Computed values

V2RhNi (P4/mmm) by PET-OMat-S (machine-learned potential) -> lowest zone-center optical phonon frequency (negative if imaginary) 118.1 1/cm
Pd6CoSi7 (P4/mmm) by PBEsol -> lowest zone-center optical phonon frequency (negative if imaginary) 31.43 1/cm
Y2Ru3Li (R-3m) by PET-OMat-S (machine-learned potential) -> lowest zone-center optical phonon frequency (negative if imaginary) 74.65 1/cm
Ti2CoPt2Si4 (P-3m1) by MACE-MPA-0 (machine-learned potential) -> lowest zone-center optical phonon frequency (negative if imaginary) 54.42 1/cm
Ge4SSe2Te (I-42m) by PBEsol -> lowest zone-center optical phonon frequency (negative if imaginary) -111.6 1/cm
chalcopyrite lithium aluminum telluride, on the lattice of LiGaTe2 by PBEsol -> lowest zone-center optical phonon frequency (negative if imaginary) 44.84 1/cm, direction-averaged optical dielectric constant 6.319, n_avg (long-wavelength limit, mean over directions) 2.514, birefringence (ne − no) 0.067
ScPtPd2 (P4/mmm) by PBEsol -> lowest zone-center optical phonon frequency (negative if imaginary) 130.1 1/cm
ordered AlP0.2Sb0.8 (I-4) by PET-MAD-S 1.6 (machine-learned potential) -> lowest zone-center optical phonon frequency (negative if imaginary) 82.61 1/cm